V4SiC2 (space group Cmcm), (130) surface by BEEF-vdW, on RPBE's structures -> E_ads of CO (BEEF-vdW) -1.54 eV
Zr4HfN6(001) (space group Cmcm, orthorhombic) by BEEF-vdW, on RPBE's structures -> E_ads of CO (BEEF-vdW) -0.76 eV